Simulation summary

* BaLaBiO4 (No. 74): DFT-r2SCAN (remark: has imaginary modes; without LO-TO splitting) highest zone-center phonon 495 cm⁻¹
* BaMo2(P2O7)2 (No. 15), for T = 300 K: r2SCAN+U median free path (heat carriers) 7.2 nm, median speed (heat carriers) 2.4 km/s, median lifetime (heat carriers) 2.8 ps
* Sb(SeO3)F (No. 11), p-type conduction: r2SCAN + SOC Seebeck coefficient at 600 K (doping 1e+18 per cm³) 760 μV/K, Seebeck coefficient at 600 K (doping 1e+19 per cm³) 561 μV/K, Seebeck coefficient at 600 K (doping 1e+20 per cm³) 365 μV/K, Seebeck coefficient at 600 K (doping 1e+21 per cm³) 182 μV/K
* VO(OH)2 (No. 15): r2SCAN+U+rVV10 volume 8.3 Å³ per atom
* CsSmGeS4 (No. 19): r2SCAN+rVV10 and r2SCAN elastic constant (C44) 10.8 GPa, elastic constant (C55) 6.9 GPa, elastic constant (C66) 14.8 GPa
* YbRh3B2 (No. 191): DFT-r2SCAN formation energy -0.72 eV per atom
* BiPS4 (No. 73): r2SCAN+rVV10 and r2SCAN strongest infrared line 547 cm-1, strongest infrared line's intensity 372 km/mol, total infrared intensity 3050 km/mol, highest polar longitudinal frequency 579 cm-1
* MnPtGeO6 (No. 163), for T = 300 K: r2SCAN+U lattice thermal conductivity within one 100 nm grain (a) 9.8 W/(m K), lattice thermal conductivity within one 100 nm grain (b) 9.8 W/(m K), lattice thermal conductivity within one 100 nm grain (c) 7.9 W/(m K)
* YBi2MnO6 (No. 1): r2SCAN+U and HSE06 strongest infrared line 543 cm-1, strongest infrared line's intensity 963 km/mol, total infrared intensity 9715 km/mol, highest polar longitudinal frequency 676 cm-1
* Tl2PbZrSe4 (No. 15), n-type conduction: HSE06 + SOC highest power factor over relaxation time (300 K) 3.3 ×10¹⁰ W/(m K² s), highest power factor over relaxation time (600 K) 8.6 ×10¹⁰ W/(m K² s), highest power factor over relaxation time (900 K) 14 ×10¹⁰ W/(m K² s)
* Zr2Ni2InSb (No. 122), n-type conduction: HSE06 + SOC highest power factor over relaxation time (300 K) 14 ×10¹⁰ W/(m K² s), highest power factor over relaxation time (600 K) 34 ×10¹⁰ W/(m K² s), highest power factor over relaxation time (900 K) 56 ×10¹⁰ W/(m K² s)
* alpha-MnMoO4-type CrVO4: r2SCAN+U and HSE06 highest polar longitudinal frequency 1043 cm-1
* BaCu2SnS4 (No. 5), p-type conduction: r2SCAN + SOC (remark: The undoped crystal's own electrons and holes change the coefficient by 10 μV/K or more up to 10¹⁸ per cm³ at 900 K, and the second set's often at heavier doping and lower temperature too. Those values hang on the gap, and on giving electrons and holes the same relaxation time. r2SCAN usually makes a gap too narrow. HSE06 gives these bands a gap of 2.13 eV) highest power factor over relaxation time (300 K) 15 ×10¹⁰ W/(m K² s), highest power factor over relaxation time (600 K) 28 ×10¹⁰ W/(m K² s), highest power factor over relaxation time (900 K) 35 ×10¹⁰ W/(m K² s)
* half-Heusler ZrCoBi: DFT-r2SCAN nearest neighbours (Co–Bi) 2.68 Å, nearest neighbours (Zr–Co) 2.68 Å
* CaCu5-type LaCu5: DFT-r2SCAN mean on site force constant (La) 90 N/m, mean on site force constant (Cu) 88 N/m
* Be2Ge2As3P (No. 5): DFT-r2SCAN volume 19.2 Å³ per atom
* CaSiN2 (No. 122): DFT-r2SCAN (remark: signs depend on the cell's orientation) piezoelectric stress coefficient (e14) 0.49 C/m², piezoelectric stress coefficient (e36) 2.72 C/m²
* CaMn2O4 (Pbcm), at 600 K: r2SCAN+U frequency below which heat is carried in 100 nm grains (50%) 112 cm-1, frequency below which heat is carried in 100 nm grains (90%) 515 cm-1
* BaZnBe2(BO3)2F2 (No. 147): DFT-r2SCAN formation energy -2.95 eV per atom
* BiGa2O2(AsO4) (No. 15), n-type conduction: HSE06 + SOC Seebeck coefficient at 300 K (doping 1e+18 per cm³) -430 μV/K, Seebeck coefficient at 300 K (doping 1e+19 per cm³) -238 μV/K, Seebeck coefficient at 300 K (doping 1e+20 per cm³) -83 μV/K, Seebeck coefficient at 300 K (doping 1e+21 per cm³) -18 μV/K
* Li2EuSiO4 (No. 152): DFT-r2SCAN vibrational free energy (50 K) 79 meV/atom, vibrational free energy (100 K) 78 meV/atom, vibrational free energy (200 K) 70 meV/atom, vibrational free energy (298 K) 56 meV/atom, vibrational free energy (600 K) -20 meV/atom, vibrational free energy (1000 K) -175 meV/atom
* CaTaWO6 (No. 102): r2SCAN+U highest phonon frequency 870 cm-1, mean phonon frequency 364 cm-1, Debye temperature of the mean phonon frequency 699 K, widest phonon gap 28 cm-1, zero point energy 67.7 meV/atom, isochoric specific heat at 298 K 0.340 J/(g K)
* NbSn2 (No. 70): DFT-r2SCAN resistivity at 300 K (a) 130 μΩ cm, resistivity at 300 K (b) 110 μΩ cm, resistivity at 300 K (c) 170 μΩ cm
* ZnAlSbTe (R3m): r2SCAN and r2SCAN+rVV10 (remark: signs depend on the cell's orientation) ions' part of the Pockels coefficient (r33) 0.65 pm/V, ions' part of the Pockels coefficient (r22) -0.16 pm/V, ions' part of the Pockels coefficient (r13) -0.05 pm/V, ions' part of the Pockels coefficient (r51) -0.03 pm/V
* LaTa3O9 (No. 12), n-type conduction: r2SCAN + SOC highest power factor over relaxation time (300 K) 11 ×10¹⁰ W/(m K² s), highest power factor over relaxation time (600 K) 25 ×10¹⁰ W/(m K² s), highest power factor over relaxation time (900 K) 38 ×10¹⁰ W/(m K² s)
* BaGeTeO6 (P312): DFT-r2SCAN electron Frohlich coupling 2.50, electron polaron binding 134 meV, electron polaron mass 0.82 m_e, hole Frohlich coupling 8.20, mean longitudinal polar phonon 52 meV
* KHgAs (No. 194), n-type conduction: r2SCAN + SOC (remark: The undoped crystal's own electrons and holes change the coefficient by 10 μV/K or more up to 10¹⁹ per cm³ at 300 K, up to 10¹⁹ at 600 K and up to 10²⁰ at 900 K, and the second set's often at heavier doping and lower temperature too. Those values hang on the gap, and on giving electrons and holes the same relaxation time. r2SCAN usually makes a gap too narrow. HSE06 gives these bands a gap of 0.18 eV) Seebeck coefficient at 600 K (doping 1e+18 per cm³) -81 μV/K, Seebeck coefficient at 600 K (doping 1e+19 per cm³) -95 μV/K, Seebeck coefficient at 600 K (doping 1e+20 per cm³) -91 μV/K
* CaLaCrSnO6 (No. 7): r2SCAN+U and HSE06 (remark: signs depend on the cell's orientation) piezoelectric strain coefficient (d31) 0.2 pC/N, piezoelectric strain coefficient (d32) -0.1 pC/N, piezoelectric strain coefficient (d33) 0.0 pC/N, piezoelectric strain coefficient (d35) 1.3 pC/N
* rock-salt PbTe (Fm-3m), holes: HSE06 + SOC Seebeck coefficient at 600 K (doping 1e+18 per cm³) 79 μV/K, Seebeck coefficient at 600 K (doping 1e+19 per cm³) 315 μV/K, Seebeck coefficient at 600 K (doping 1e+20 per cm³) 221 μV/K, Seebeck coefficient at 600 K (doping 1e+21 per cm³) 96 μV/K
* ZnTe (No. 186), n-type conduction: r2SCAN + SOC Seebeck coefficient at 300 K (doping 1e+18 per cm³) -220 μV/K, Seebeck coefficient at 300 K (doping 1e+19 per cm³) -78 μV/K, Seebeck coefficient at 300 K (doping 1e+20 per cm³) -60 μV/K
* rutile PtO2 (No. 136), p-type conduction: r2SCAN + SOC (remark: The undoped crystal's own electrons and holes change the coefficient by 10 μV/K or more up to 10²¹ per cm³ at 300 K, up to 10²¹ at 600 K and up to 10²¹ at 900 K, and the second set's often at heavier doping and lower temperature too. Those values, of which some even have their sign reversed, hang on the overlap, and on giving electrons and holes the same relaxation time. r2SCAN can close a real gap. HSE06 gives these bands a gap of 0.74 eV) Seebeck coefficient at 600 K (doping 1e+18 per cm³) -45 μV/K, Seebeck coefficient at 600 K (doping 1e+19 per cm³) -45 μV/K, Seebeck coefficient at 600 K (doping 1e+20 per cm³) -42 μV/K, Seebeck coefficient at 600 K (doping 1e+21 per cm³) -9 μV/K
* CrWO3 (No. 14), for T = 600 K: r2SCAN+U lattice thermal conductivity within one 100 nm grain (a) 3.5 W/(m K), lattice thermal conductivity within one 100 nm grain (b) 3.7 W/(m K), lattice thermal conductivity within one 100 nm grain (c) 3.4 W/(m K)